Computed values

interstitial Co in amorphous HfSiO₄, charge q = +1, EF − E_VBM = Eg/2, mean of the per-cell minimum-energy sites
functional: DFT-r2SCAN
remark: not checked against measurements; a learned potential made the glass
solution energy relative to bulk Co: 1.10 eV
incorporation energy relative to an isolated Co atom: -3.53 eV

cubic RhAl (rhodium aluminide) [Pm-3m], one B atom captured by the Rh monovacancy, B coordination: 8 Al + 6 Rh, vacancy E_f included, B ref.: B₂H₆ with H₂ evolved, Rh ref.: pure element
functional: DFT-r2SCAN
remark: not checked against measurements
solution energy without ZPE correction: 4.71 eV
solution energy E_sol including zero-point energy: 4.31 eV

single In atom inserted into the a-Si:H network at 10 at.% H, charge q = +3, EF − E_VBM = Eg/2, mean of the per-cell minimum-energy sites
functional: PBEsol on r2SCAN geometries
remark: not checked against measurements; a learned potential made the glass; charge or spin leaves the guest in some cells
solution energy relative to bulk In: 1.40 eV
incorporation energy relative to an isolated In atom: -1.33 eV

interstitial Co in amorphous CaMgSi₂O₆, charge state 0, ground-state site in each structural model, averaged over models
functional: HSE06 on r2SCAN geometries
remark: not checked against measurements; a learned potential made the glass
incorporation energy relative to an isolated Co atom: -1.32 eV

hexagonal MoC (molybdenum monocarbide) [P-6m2], Ru replacing Mo (Ru_Mo), rich limits from the elemental reference phases or the onset of spontaneous vacancy formation, neglecting secondary compound phases
functional: DFT-r2SCAN
remark: not checked against measurements
solution energy of Ru under Mo-rich conditions, relative to bulk Ru: 0.97 eV
solution energy of Ru under C-rich conditions, relative to bulk Ru: 0.54 eV

OsAl [Pm-3m], F trapped at a vacancy of Al, F next to 2 Al, one Os atom moved from its own site to a site of Al, including the vacancy's formation, F taken from HF with release of H2, removed Al referred to the pure element
functional: r2SCAN+rVV10 on rescaled r2SCAN geometries
remark: not checked against measurements
solution energy without ZPE correction: 3.88 eV
E_sol incl. r2SCAN ZPE: 3.80 eV

Si₄O₅N₂ (amorphous), one NH3 molecule, site of lowest insertion energy in one supercell, nearest atom of the unperturbed glass 2.32 Å from its center, tightest contact N–Si 2.01 Å
functional: rev-vdW-DF2 on r2SCAN+rVV10 geometries
remark: not checked against measurements; a learned potential made the glass
incorporation energy E_inc (free-gas reference, negative means bound): -0.93 eV

organosilicate glass (SiCOH) with CH3/Si = 1/3 (Si₃₀C₁₀O₅₅H₃₀ model), one HF molecule, site of lowest insertion energy in one supercell, nearest atom of the unperturbed glass 2.34 Å from its center, tightest contact H–O 1.63 Å
functional: rev-vdW-DF2 on r2SCAN+rVV10 geometries
remark: not checked against measurements; the glass is a bond-switching model
incorporation energy E_inc (free-gas reference, negative means bound): -0.54 eV

interstitial Sr in amorphous Al₂O₃, charge state 0, ground-state site in each structural model, averaged over models
functional: HSE06 on r2SCAN geometries
remark: not checked against measurements; a learned potential made the glass; charge or spin leaves the guest in some cells; the glass settled further in some cells
incorporation energy relative to an isolated Sr atom: -0.98 eV

Cu atom inserted into amorphous SiOCN containing 11% H, charge q = -1, EF − E_VBM = Eg/2, mean of the per-cell minimum-energy sites
functional: DFT-r2SCAN
remark: not checked against measurements; the glass is a bond-switching model
solution energy relative to bulk Cu: 2.16 eV
incorporation energy relative to an isolated Cu atom: -1.73 eV

amorphous SiO2 with one OH group to six Si (modelled as Si36O75H6), one HCl molecule, at one cell's lowest site, centred 2.79 Å from the nearest atom of the undisturbed glass, closest contact H to O 1.69 Å
functional: rev-vdW-DF2 on r2SCAN+rVV10 geometries
remark: not checked against measurements; the glass is a bond-switching model
incorporation energy E_inc (free-gas reference, negative means bound): -0.35 eV

TiN [Fm-3m], B trapped at a vacancy of Ti, B next to 3 N, including the vacancy's formation, B taken from α-rhombohedral B, removed Ti referred to the pure element
functional: PBEsol on rescaled r2SCAN geometries
remark: not checked against measurements
solution energy without ZPE correction: 4.48 eV

Ni3Si [Pm-3m], O trapped at a vacancy of Ni, O next to 1 Si and 2 Ni, including the vacancy's formation, O taken from O2 gas, removed Ni referred to the pure element
functional: r2SCAN+rVV10 on rescaled r2SCAN geometries
remark: not checked against measurements
solution energy without ZPE correction: 1.11 eV
E_sol incl. r2SCAN ZPE: 1.14 eV

interstitial Cu in amorphous Al₃O₃N, charge q = +1, EF − E_VBM = Eg/2, mean of the per-cell minimum-energy sites
functional: DD-PBE0 on r2SCAN geometries
remark: not checked against measurements; a learned potential made the glass; the glass settled further in some cells
incorporation energy relative to an isolated Cu atom: -2.32 eV

cubic Ir (iridium) [Fm-3m], F–vacancy complex, F coordination: 9 Ir, incl. E_f(vacancy), F source: F₂ gas
functional: RPBE on rescaled r2SCAN geometries
remark: not checked against measurements
solution energy without ZPE correction: 2.02 eV
E_sol incl. r2SCAN ZPE: 2.02 eV

an extra Mo atom in amorphous Ga2O3, charge 0, mean over cells' lowest sites
functional: DD-PBE0 on r2SCAN geometries
remark: not checked against measurements; a learned potential made the glass; charge or spin leaves the guest in some cells; an electronic state is unsure; this method may prefer other sites
incorporation energy relative to an isolated Mo atom: -3.41 eV

cubic RuTi [Pm-3m], Cu replacing Ru (Cu_Ru), rich limits from the elemental reference phases or the onset of spontaneous vacancy formation, neglecting secondary compound phases
functional: optB86b-vdW on r2SCAN geometries
remark: not checked against measurements
solution energy of Cu under Ru-rich conditions, relative to bulk Cu: 1.59 eV
solution energy of Cu under Ti-rich conditions, relative to bulk Cu: 0.06 eV

cubic TaC (tantalum carbide) [Fm-3m], Au replacing Ta (Au_Ta)
functional: RPBE on r2SCAN geometries
remark: not checked against measurements
E_sol(Au), μ_Au = E_bulk(Au), μ_Ta = E_bulk(Ta): 6.66 eV

cubic HfN (hafnium nitride) [Fm-3m], Ta interstitial defect (Taᵢ)
functional: optB86b-vdW on r2SCAN geometries
remark: not checked against measurements
solution energy of Ta relative to bulk Ta: 11.54 eV

interstitial Ru in amorphous Cu₅₀Zr₅₀, relaxed from the largest voids, site-averaged
functional: DFT-r2SCAN
remark: not checked against measurements; a learned potential made the glass
solution energy relative to bulk Ru: -0.57 eV

Rh [Fm-3m], C trapped at a vacancy, C next to 5 Rh, including the vacancy's formation, C taken from CH4 with release of H2
functional: PBEsol on rescaled r2SCAN geometries
remark: not checked against measurements
solution energy without ZPE correction: 3.83 eV
E_sol incl. r2SCAN ZPE: 3.28 eV

cubic CoSi₂ (cobalt disilicide) [Fm-3m], Ge replacing Si (Ge_Si)
functional: RPBE on r2SCAN geometries
remark: not checked against measurements
E_sol(Ge), μ_Ge = E_bulk(Ge), μ_Si = E_bulk(Si): 0.72 eV

orthorhombic TiSi₂ (titanium disilicide) [Fddd], Al replacing Si (Al_Si), rich limits from the elemental reference phases or the onset of spontaneous vacancy formation, neglecting secondary compound phases
functional: RPBE on r2SCAN geometries
remark: not checked against measurements
solution energy of Al under Ti-rich conditions, relative to bulk Al: -0.41 eV
solution energy of Al under Si-rich conditions, relative to bulk Al: 0.37 eV

hydrogenated amorphous silicon, with 10% H (modelled as H12Si108), one HCl molecule, at one cell's lowest site, centred 2.52 Å from the nearest atom of the undisturbed glass, closest contact H to Si 2.49 Å
functional: PBE0-D3(BJ) on r2SCAN+rVV10 geometries
remark: not checked against measurements; a learned potential made the glass; for the intact gas, which may also react with the glass
incorporation energy E_inc (free-gas reference, negative means bound): -0.40 eV